First-principles data

shorted thin-film capacitor of wurtzite-structured Ga0.67Sc0.33N(0001) with V-terminated VN(111) as top and bottom electrodes, 8 cation planes thick, ordered alloy with zigzag chains of the rarer cation, rock-salt VN strained to fit the film, single domain, at the interface that the polarization points toward by r2SCAN+rVV10 (remark: not checked against measurements; an interface reacted; the film reconstructed here) => density of atomic contacts across the interface between film-side Sc and electrode-side V 10.6 per nm², minimum Sc(film)–V(electrode) interatomic distance d_min 2.94 angstrom, average Sc–V contact length (Sc in the film, V in the electrode) 2.95 angstrom